{"formula": "CoCu", "sg": "P6₃/mmc", "case": "(101̄0) slab, 6.5 Å thin film", "xc": "PBEsol", "work function [eV]": 4.21}
{"formula": "FeTeSe", "sg": "Pmn2₁", "case": "neutral iron vacancy defect, vs. pure elements, 24 atoms/cell", "xc": "PBE", "defect formation energy [eV]": 1.32}
{"formula": "wurtzite cadmium selenide", "case": "(101̄0) slab, 11.2 Å thin film", "xc": "PBE", "remark": "doubtful: it includes the strain energy of another functional's geometry", "surface energy [J/m²]": 0.23}
{"formula": "TaWO₄", "sg": "Cmmm", "case": "neutral oxygen vacancy defect (next to 1 Ta and 2 W), vs. pure elements, 24 atoms/cell", "xc": "PBEsol", "defect formation energy [eV]": 4.93}